At the HSE06@PBE level, the (100) face of zirconium dioxide (ZrO2) [Pca21, orthorhombic] (d_slab = 10.5 Å) (remark: doubtful: the cells may differ in a second way, such as a distortion that only some of them made, so their differences needn't come from the stated change) shows a computed energy gap of 5.45 eV. When bulk ZrO2 (phase not stated) is measured, the band gap is 5.8 eV.